Computed values

Formula	Space group	Method	Bulk modulus [GPa]
Al6As5N	P31m	PBEsol	85
Mg2Hg3CdO6	P1, #1	MACE-MPA-0 (machine-learned potential)	96
Al2Ga4Ag6Se5S7	P1, #1	PET-OMat-S+D3(BJ) (machine-learned potential)	51
Mg6SSe5	P31m	SevenNet-0 (machine-learned potential)	47
Sr2Ag2Zn	C2/m	MACE-MPA-0 (machine-learned potential)	29
Sc2GeO5	I41/amd, #141	rigid-ion Morse (force field)	175
Cd2Si2As3P	C2, #5	PBEsol	71
Sn3Sb2Se6	P-31m, #162	PBEsol	42
Zr2Pt2SiGe	Pmn21	PET-OMat-S (machine-learned potential)	172
Al3Fe8	R-3m, #166	PBEsol	176
Al2Co3Ti	Cmmm, #65	PET-OMat-S (machine-learned potential)	174
SnGeTe3	P-31m	rVV10	30
CoTa2Si2	C2/m, #12	PBEsol	235
MoZr2Si2	P4/mbm, #127	PBEsol	176
SrCaWO5	P1	r2SCAN	68
Sc4InGeC2	P-6m2	PBEsol	98